Relaxed structures from a DFT study of Si on Ga's site at the Ga core of the perfect 60° dislocation in GaAs (F-43m)

They can include metastable forms and reference structures, such as a clean host or a free molecule. Learned potentials proposed many of the starting structures, and made any amorphous part.

The defect in the dipole's cell (As288Ga287Si, charge +1), relaxed in r2SCAN:
576
Lattice="18.9511 -19.7375 -0.8986 22.6495 19.7375 0.508 0 0 16.0337" pbc="T T T"
As 24.84 -0.408 -0.24
As 23.027 -3.696 0.01
Ga 18.34 -2.879 -0.003
Ga 25.334 -2.86 0.01
Ga 23.189 -6.165 0.14
As 16.104 -3.752 0.085
As 20.644 -16.861 0.213
Ga 23.026 -16.027 0.208
As 23.191 -13.56 0.237
As 25.608 -10.277 0.231
Ga 20.934 -9.448 0.223
As 20.882 -6.986 0.163
As 27.959 -6.925 0.205
Ga 16.273 -6.191 0.223
As 30.34 -3.442 0.184
Ga 16.129 -16.031 0.272
As 16.281 -13.577 0.33
Ga 25.555 -12.769 0.252
Ga 18.587 -12.737 0.268
As 18.629 -10.281 0.268
Ga 27.954 -9.447 0.27
Ga 30.301 -6.004 0.271
Ga 14.077 -9.473 0.387
As 14.016 -7.054 0.391
Ga 11.647 -3.02 0.416
As 11.139 -0.645 0.382
As 11.79 -10.279 0.514
Ga 32.875 -2.749 0.494
Ga 9.476 -6.368 0.623
As 7.162 -7.048 0.728
As 9.472 -3.987 0.746
As 40.422 -0.436 0.668
As 33.51 -0.324 0.739
Ga 35.923 0.447 0.697
As 36.464 2.87 0.844
Ga 5.169 -2.857 0.879
Ga 32.168 3.998 0.982
Ga 34.462 7.058 0.964
As 5.706 -0.441 1.075
Ga 8.132 0.329 1.069
Ga 1.196 0.442 1.051
As 8.823 2.741 1.139
As 29.901 3.163 1.123
As 32.143 6.378 1.069
As 11.316 5.998 1.25
Ga 29.816 10.284 1.171
Ga 11.359 3.447 1.265
Ga 13.651 6.919 1.326
Ga 27.544 7.076 1.276
As 13.657 9.441 1.274
As 27.526 9.492 1.257
Ga 16 10.27 1.349
Ga 25.33 13.589 1.344
Ga 25.449 3.765 1.429
As 18.404 6.153 1.406
As 25.3 6.199 1.358
Ga 20.706 6.987 1.404
As 20.666 9.447 1.377
Ga 22.968 10.287 1.355
As 23.025 12.741 1.383
As 16.062 12.759 1.355
Ga 18.422 13.557 1.399
As 25.502 16.04 1.423
As 14.449 -0.544 1.543
As 16.256 2.834 1.46
As 23.224 2.861 1.491
Ga 18.556 3.688 1.489
As 18.618 16.022 1.461
Ga 20.994 16.865 1.469
As 21.37 -0.438 1.744
Ga 16.678 0.386 1.665
Ga 23.625 0.423 1.728
As 28.269 -0.365 1.759
As 19.525 -3.714 2.023
Ga 21.8 -2.88 1.984
Ga 30.261 0.895 2.025
As 26.608 -3.656 2.061
Ga 14.936 -2.928 2.071
Ga 28.956 -2.79 2.118
Ga 19.538 -16.022 2.226
Ga 22.043 -12.734 2.242
As 22.096 -10.268 2.229
Ga 24.426 -9.455 2.224
As 17.426 -7.011 2.227
As 24.392 -6.976 2.16
Ga 19.704 -6.169 2.159
Ga 26.719 -6.141 2.185
As 17.199 -16.882 2.264
As 19.712 -13.564 2.265
Ga 15.189 -12.724 2.348
As 29.119 -10.323 2.293
Ga 17.489 -9.456 2.277
As 31.476 -6.892 2.306
As 15.203 -10.291 2.376
Ga 12.875 -6.261 2.413
As 12.753 -3.85 2.4
Ga 10.646 -9.514 2.543
Ga 33.852 -6.125 2.454
As 34.011 -3.638 2.508
As 10.617 -7.118 2.6
Ga 36.449 -2.863 2.572
As 36.964 -0.431 2.694
Ga 39.35 0.423 2.682
Ga 6.074 -6.206 2.757
Ga 8.462 -3.095 2.793
Ga 32.573 0.753 2.762
As 6.159 -3.776 2.857
Ga 35.458 3.798 2.86
As 35.544 6.218 2.947
As 2.267 -0.416 3.049
As 33.154 3.105 2.975
As 9.047 -0.728 3.095
Ga 4.647 0.435 3.078
As 5.204 2.862 3.109
Ga 7.654 3.617 3.138
Ga 31.004 7.128 3.1
Ga 28.739 3.926 3.194
As 7.761 6.109 3.162
As 28.724 6.325 3.246
Ga 10.14 6.884 3.233
As 30.969 9.525 3.151
As 12.671 2.703 3.307
Ga 12.487 10.313 3.258
Ga 26.393 10.304 3.283
As 26.427 12.739 3.329
Ga 13.151 0.233 3.426
As 26.593 2.91 3.425
Ga 14.991 3.635 3.421
As 14.879 6.121 3.353
As 21.878 6.162 3.412
Ga 17.204 6.966 3.397
Ga 24.149 7.017 3.373
As 17.178 9.444 3.362
As 24.11 9.462 3.35
Ga 19.505 10.266 3.382
As 19.57 12.731 3.4
Ga 21.898 13.567 3.397
Ga 24.431 16.889 3.443
As 19.774 2.858 3.515
Ga 22.046 3.708 3.488
As 22.094 16.024 3.463
As 17.903 -0.446 3.717
Ga 20.162 0.411 3.708
Ga 27.043 0.491 3.719
As 24.824 -0.436 3.774
As 23.018 -3.71 4.019
Ga 18.34 -2.879 4.005
Ga 25.323 -2.875 4.022
Ga 23.183 -6.175 4.149
As 16.104 -3.753 4.093
As 20.642 -16.861 4.223
Ga 23.025 -16.027 4.217
As 23.19 -13.56 4.246
As 25.608 -10.278 4.239
Ga 20.931 -9.453 4.231
As 20.877 -6.992 4.171
As 27.958 -6.925 4.214
Ga 16.273 -6.192 4.232
As 30.335 -3.442 4.196
Ga 16.116 -16.032 4.278
As 16.276 -13.579 4.338
Ga 25.555 -12.77 4.26
Ga 18.583 -12.74 4.276
As 18.626 -10.284 4.276
Ga 27.953 -9.446 4.278
Ga 30.298 -6.002 4.279
Ga 14.075 -9.475 4.396
As 14.016 -7.055 4.4
Ga 11.648 -3.018 4.425
As 11.14 -0.644 4.389
As 11.79 -10.283 4.523
Ga 32.867 -2.738 4.5
Ga 9.477 -6.366 4.632
As 7.164 -7.045 4.737
As 40.421 -0.436 4.677
As 33.469 -0.307 4.738
Ga 35.895 0.452 4.702
As 9.473 -3.985 4.755
As 36.446 2.873 4.848
Ga 5.169 -2.857 4.886
Ga 32.135 3.98 5.026
Ga 34.451 7.051 4.974
As 5.706 -0.442 5.083
Ga 8.132 0.329 5.077
Ga 1.195 0.441 5.06
As 8.824 2.741 5.147
As 32.136 6.366 5.077
As 29.906 3.108 5.156
Ga 29.816 10.287 5.179
Ga 11.36 3.447 5.273
As 11.316 5.998 5.258
Ga 13.651 6.919 5.334
Ga 27.556 7.085 5.267
As 13.657 9.442 5.283
As 27.524 9.501 5.273
Ga 25.438 3.749 5.426
As 18.404 6.152 5.415
As 25.312 6.192 5.364
Ga 20.706 6.985 5.413
As 20.668 9.446 5.385
Ga 16 10.27 5.357
Ga 22.97 10.286 5.363
As 23.026 12.741 5.391
As 16.062 12.76 5.363
Ga 18.422 13.558 5.407
Ga 25.331 13.588 5.351
As 25.502 16.038 5.43
As 16.258 2.834 5.468
As 23.21 2.859 5.51
Ga 18.559 3.687 5.496
As 18.618 16.022 5.47
Ga 20.993 16.865 5.477
As 14.45 -0.544 5.552
Ga 16.679 0.385 5.674
Ga 23.617 0.419 5.735
As 21.364 -0.443 5.754
As 28.273 -0.365 5.769
As 19.522 -3.718 6.032
Ga 21.797 -2.884 5.993
As 26.604 -3.663 6.07
Ga 14.937 -2.929 6.08
Ga 28.946 -2.783 6.127
Ga 30.262 0.897 6.082
Ga 19.531 -16.023 6.233
As 22.094 -10.271 6.238
Ga 24.424 -9.458 6.233
As 17.424 -7.013 6.236
As 24.389 -6.981 6.169
Ga 19.702 -6.172 6.167
Ga 26.716 -6.145 6.194
As 17.187 -16.881 6.272
As 19.709 -13.565 6.273
Ga 22.041 -12.736 6.25
As 29.119 -10.322 6.301
Ga 17.488 -9.458 6.285
As 31.476 -6.891 6.314
Ga 15.185 -12.726 6.357
As 15.203 -10.293 6.385
Ga 12.875 -6.262 6.422
As 12.753 -3.85 6.408
Ga 33.851 -6.121 6.46
As 34.009 -3.632 6.512
Ga 10.644 -9.515 6.55
As 10.617 -7.119 6.609
Ga 36.446 -2.86 6.579
As 36.953 -0.427 6.695
Ga 39.342 0.424 6.687
Ga 6.075 -6.204 6.766
Ga 8.462 -3.094 6.802
Ga 32.562 0.736 6.805
As 6.159 -3.775 6.865
Ga 35.458 3.794 6.878
As 33.164 3.09 6.998
As 35.541 6.215 6.956
As 9.048 -0.727 7.103
As 2.268 -0.418 7.057
Ga 4.647 0.435 7.086
As 5.205 2.861 7.117
Ga 7.654 3.617 7.146
Ga 30.998 7.125 7.103
Ga 28.759 3.906 7.191
As 7.761 6.109 7.17
As 28.722 6.312 7.243
Ga 10.14 6.885 7.242
As 30.968 9.523 7.159
As 12.673 2.703 7.316
Ga 12.487 10.313 7.266
Ga 26.391 10.312 7.293
As 26.426 12.744 7.34
Ga 13.152 0.234 7.435
As 26.599 2.912 7.427
Ga 14.993 3.635 7.43
As 14.879 6.121 7.362
As 21.881 6.161 7.42
Ga 17.205 6.966 7.406
Ga 24.155 7.014 7.371
As 17.179 9.444 7.37
As 24.112 9.46 7.358
Ga 19.506 10.265 7.39
As 19.57 12.731 7.408
Ga 21.899 13.567 7.405
As 19.768 2.857 7.527
Ga 22.037 3.706 7.499
As 22.095 16.024 7.471
Ga 24.432 16.886 7.451
As 17.902 -0.447 7.726
Ga 20.16 0.41 7.718
Ga 27.035 0.492 7.717
As 24.819 -0.439 7.78
As 23.016 -3.713 8.027
Ga 18.339 -2.881 8.014
Ga 25.32 -2.877 8.029
As 16.104 -3.754 8.102
As 20.642 -16.862 8.227
Ga 23.025 -16.028 8.224
As 25.607 -10.279 8.247
Ga 20.93 -9.455 8.24
As 20.876 -6.994 8.18
As 27.958 -6.926 8.222
Ga 16.272 -6.193 8.24
Ga 23.182 -6.177 8.157
As 30.335 -3.442 8.202
Ga 16.114 -16.033 8.293
As 16.276 -13.58 8.347
As 23.19 -13.561 8.253
Ga 25.555 -12.77 8.269
Ga 18.582 -12.741 8.285
As 18.625 -10.286 8.285
Ga 27.953 -9.447 8.287
Ga 30.298 -6.001 8.287
Ga 14.075 -9.477 8.405
As 14.015 -7.056 8.408
Ga 11.648 -3.017 8.434
As 11.141 -0.643 8.398
As 11.789 -10.285 8.531
Ga 32.87 -2.742 8.512
Ga 9.477 -6.366 8.64
As 7.164 -7.045 8.745
As 40.419 -0.435 8.68
Ga 35.906 0.449 8.717
As 9.473 -3.985 8.763
As 33.492 -0.317 8.762
Ga 5.169 -2.857 8.896
As 36.444 2.872 8.868
Ga 32.132 3.975 9.036
Ga 34.449 7.05 8.981
As 5.706 -0.442 9.092
Ga 8.132 0.329 9.085
Ga 1.194 0.441 9.065
As 32.134 6.362 9.081
As 8.824 2.741 9.156
As 29.898 3.112 9.195
Ga 29.816 10.288 9.183
Ga 11.36 3.447 9.281
As 11.316 5.999 9.267
Ga 13.651 6.919 9.342
Ga 27.557 7.082 9.256
As 13.657 9.442 9.291
As 27.525 9.499 9.279
Ga 25.442 3.749 9.418
As 18.405 6.152 9.424
As 25.312 6.192 9.369
Ga 20.707 6.985 9.419
As 20.668 9.446 9.394
Ga 16 10.271 9.364
Ga 22.97 10.287 9.369
As 23.026 12.741 9.4
As 16.062 12.761 9.369
Ga 18.421 13.558 9.414
Ga 25.332 13.586 9.363
As 25.503 16.038 9.441
As 16.259 2.834 9.479
As 23.213 2.859 9.518
Ga 18.56 3.687 9.509
As 18.617 16.023 9.475
Ga 20.993 16.865 9.484
As 14.45 -0.544 9.561
Ga 16.678 0.385 9.683
Ga 23.619 0.419 9.741
As 21.366 -0.443 9.764
As 28.27 -0.371 9.767
As 19.522 -3.718 10.041
Ga 21.797 -2.884 10.001
As 26.603 -3.665 10.077
Ga 14.937 -2.929 10.089
Ga 28.946 -2.787 10.132
Ga 30.261 0.886 10.067
Ga 19.538 -16.023 10.24
As 22.094 -10.27 10.246
Ga 24.424 -9.458 10.241
As 17.423 -7.014 10.245
As 24.389 -6.981 10.177
Ga 19.702 -6.173 10.176
Ga 26.716 -6.146 10.202
As 17.2 -16.883 10.277
As 19.711 -13.565 10.281
Ga 22.042 -12.736 10.258
As 29.118 -10.323 10.31
Ga 17.487 -9.459 10.294
As 31.476 -6.892 10.322
Ga 15.185 -12.727 10.365
As 15.201 -10.294 10.394
Ga 12.875 -6.262 10.43
As 12.753 -3.85 10.417
Ga 33.852 -6.125 10.469
As 34.012 -3.639 10.521
Ga 10.646 -9.514 10.557
As 10.617 -7.118 10.617
Ga 36.449 -2.864 10.587
As 36.966 -0.432 10.705
Ga 39.351 0.422 10.696
Ga 6.074 -6.206 10.774
Ga 8.461 -3.095 10.81
Ga 32.556 0.725 10.815
As 6.158 -3.776 10.874
Ga 35.444 3.792 10.896
As 33.141 3.086 11.022
As 35.539 6.213 10.964
As 9.047 -0.728 11.112
As 2.266 -0.416 11.064
Ga 4.647 0.435 11.094
As 5.204 2.862 11.124
Ga 31.003 7.13 11.102
Ga 7.654 3.617 11.155
Ga 28.747 3.923 11.216
As 7.76 6.109 11.179
As 28.724 6.323 11.245
As 30.969 9.526 11.164
As 12.671 2.702 11.325
Ga 10.14 6.885 11.25
Ga 12.487 10.313 11.274
Ga 26.395 10.3 11.303
Ga 13.15 0.232 11.443
As 26.597 2.911 11.429
Ga 14.99 3.634 11.438
As 14.879 6.12 11.37
As 21.881 6.162 11.429
Ga 17.204 6.967 11.413
Ga 24.151 7.018 11.369
As 17.178 9.444 11.377
As 24.111 9.462 11.366
Ga 19.505 10.266 11.397
As 19.569 12.731 11.415
As 26.428 12.736 11.351
Ga 21.898 13.567 11.413
As 19.777 2.859 11.54
Ga 22.051 3.707 11.511
As 22.094 16.024 11.478
Ga 24.431 16.889 11.459
As 17.903 -0.446 11.735
Ga 20.162 0.411 11.726
Ga 27.045 0.493 11.718
As 24.828 -0.437 11.788
As 23.018 -3.71 12.035
Ga 18.34 -2.88 12.023
Ga 25.323 -2.877 12.036
As 16.104 -3.753 12.111
As 20.644 -16.861 12.237
Ga 23.026 -16.027 12.233
Ga 20.932 -9.453 12.248
As 20.877 -6.992 12.188
As 27.958 -6.925 12.231
Ga 16.273 -6.193 12.249
Ga 23.184 -6.175 12.165
As 30.337 -3.444 12.208
Ga 16.129 -16.032 12.294
As 23.191 -13.56 12.262
Ga 25.555 -12.77 12.277
Ga 18.585 -12.739 12.292
As 18.627 -10.284 12.293
As 25.608 -10.278 12.256
Ga 27.953 -9.447 12.295
Ga 30.299 -6.003 12.295
As 16.279 -13.579 12.354
Ga 14.075 -9.476 12.414
As 14.015 -7.056 12.417
Ga 11.647 -3.019 12.442
As 11.14 -0.645 12.407
As 11.787 -10.283 12.54
Ga 32.871 -2.751 12.52
Ga 9.476 -6.368 12.648
As 40.424 -0.436 12.691
Ga 35.917 0.445 12.723
As 7.162 -7.048 12.754
As 9.472 -3.987 12.772
As 33.502 -0.327 12.763
Ga 5.169 -2.857 12.904
As 36.465 2.867 12.865
Ga 34.458 7.052 12.989
As 5.705 -0.441 13.1
Ga 8.132 0.329 13.094
Ga 1.197 0.442 13.075
Ga 32.133 3.992 13.065
As 32.137 6.373 13.085
As 8.823 2.741 13.164
Ga 29.817 10.286 13.19
As 29.853 3.163 13.286
Ga 11.359 3.446 13.29
As 11.316 5.998 13.275
Ga 27.55 7.07 13.252
As 13.657 9.441 13.299
As 27.529 9.488 13.297
Ga 25.456 3.769 13.414
As 18.404 6.153 13.431
As 25.304 6.203 13.376
Ga 13.651 6.919 13.351
Ga 20.706 6.987 13.426
As 20.666 9.447 13.401
Ga 16 10.27 13.373
Ga 22.968 10.287 13.377
As 23.025 12.741 13.408
As 16.062 12.759 13.378
Ga 18.422 13.557 13.423
Ga 25.33 13.589 13.368
As 25.501 16.039 13.448
As 16.256 2.833 13.486
As 23.233 2.864 13.537
Ga 18.556 3.687 13.514
As 18.619 16.021 13.484
Ga 20.994 16.865 13.493
As 14.448 -0.546 13.569
Ga 16.677 0.384 13.691
Ga 23.625 0.424 13.746
As 21.371 -0.437 13.771
As 28.29 -0.366 13.773
As 19.526 -3.714 14.049
Ga 21.8 -2.879 14.009
As 26.609 -3.658 14.085
Ga 14.934 -2.931 14.097
Ga 28.955 -2.789 14.142
Ga 30.268 0.894 14.146
Ga 19.539 -16.022 14.25
As 24.392 -6.977 14.186
Ga 19.704 -6.169 14.184
Ga 26.718 -6.143 14.211
As 17.2 -16.882 14.287
As 19.712 -13.563 14.289
Ga 22.043 -12.734 14.267
As 22.096 -10.268 14.255
As 29.119 -10.323 14.318
Ga 17.491 -9.456 14.302
Ga 24.426 -9.455 14.25
As 17.426 -7.011 14.253
As 31.476 -6.892 14.331
Ga 15.192 -12.723 14.373
As 15.205 -10.291 14.402
Ga 12.87 -6.268 14.438
As 12.751 -3.855 14.425
Ga 33.853 -6.127 14.479
As 34.014 -3.641 14.53
Ga 10.636 -9.526 14.567
As 10.61 -7.128 14.625
Ga 36.451 -2.864 14.596
As 36.97 -0.433 14.714
Ga 39.354 0.423 14.705
Ga 6.074 -6.205 14.782
Ga 8.461 -3.095 14.819
Ga 32.591 0.724 14.811
As 6.158 -3.776 14.882
Ga 35.484 3.796 14.889
As 33.191 3.081 15.004
As 35.547 6.217 14.972
As 9.047 -0.728 15.12
As 2.267 -0.416 15.074
Ga 4.647 0.435 15.103
As 5.204 2.862 15.134
Ga 31.014 7.109 15.117
Ga 7.654 3.617 15.163
As 7.761 6.109 15.187
As 30.952 9.509 15.175
As 12.67 2.702 15.333
Si 28.763 3.93 15.251
As 28.708 6.28 15.269
Ga 10.14 6.884 15.259
Ga 12.487 10.312 15.283
Ga 26.389 10.309 15.308
As 26.652 2.947 15.44
Ga 14.99 3.634 15.447
As 14.879 6.12 15.378
As 21.878 6.164 15.437
Ga 17.204 6.966 15.422
Ga 24.149 7.019 15.387
As 17.178 9.444 15.386
As 24.109 9.464 15.375
Ga 19.505 10.266 15.406
As 19.569 12.731 15.425
As 26.426 12.742 15.356
Ga 21.898 13.567 15.422
Ga 13.149 0.232 15.452
As 19.77 2.858 15.543
Ga 22.039 3.71 15.514
As 22.094 16.024 15.488
Ga 24.431 16.889 15.468
As 17.904 -0.445 15.743
Ga 20.162 0.412 15.734
Ga 27.076 0.487 15.733
